DFT results

When SbP3 (space group R3, rhombohedral) is calculated with LDA, the K0 is 43 GPa.
We ran PBEsol on the Ni2YbSi2 (100) surface (space group I4/mmm, tetragonal) (slab thickness = 5.8 Å) and found that its vacuum work function is 4.09 eV.
We ran r²SCAN on the TlAg2NaSe2 (11-20) surface (space group P-3m1, trigonal) (slab thickness = 11.1 Å) and found that its specific surface energy is 0.36 J/m^2.
When Sn substituting for Ga in Mg2AgGaTe4 (space group I-42m) (1 in 4) is calculated with SG4, the substitutional energy is 0.89 eV.
When a neutral vacancy on the Ga sublattice (VGa) (next to 1 Ga, 2 S and 1 Se) in a sheet of Ga2SeS (cell size N_atoms = 32) is calculated with HSE06 (remark: doubtful), the valence band maximum below the vacuum level is 6.15 eV.
When InZnHf2 (space group P4/mmm, tetragonal) is calculated with HSE06 (remark: doubtful: it includes the strain energy of another functional's geometry), the E_f is -0.16 eV/atom.
We ran vdW-DF3-opt1 on the Mo3Ta4 (100) surface (space group C2/m, monoclinic) (slab thickness = 10.1 Å) and found that its DOS near EF (about ±0.2 eV) is 0.872 states/eV per atom.
We ran MACE-MPA-0 (machine-learned potential) on La2Y2Ge2O (space group I4/mmm) (remark: without LO-TO splitting) and found that its ω_max(Γ) is 387 cm^-1.
We ran rVV10 on a two-dimensional crystal of Sn2CaS5 (space group Pmmn, orthorhombic) (1L) and found that its calculated minimum direct energy gap is 1.144 eV.
We ran PBEsol on a Pb-for-Pt substitution (PbPt) (next to 3 Al and 5 Ru) in Al4NiPt4Ru3 (space group Cm, monoclinic) (1 in every 12 substituted) and found that its substitutional energy is 1.83 eV.
We ran PBEsol+SOC on a neutral vacancy on the Cu sublattice (VCu) in a sheet of CuSO4 (cell size N_atoms = 24) and found that its total spin moment ms of the cell is 0.999 Bohr magnetons, its largest atomic spin magnetic moment is 0.534 Bohr magnetons and its largest orbital moment magnitude on any atom is 0.061 Bohr magnetons.
When the NiCo2Fe (11-20) surface (space group R3m, rhombohedral) (slab thickness = 4.9 Å) is calculated with r²SCAN, the DOS near EF (about ±0.2 eV) is 0.721 states/eV per atom, the spin polarization P close to the Fermi level is -51.83 % and the largest atomic spin magnetic moment is 3.254 Bohr magnetons.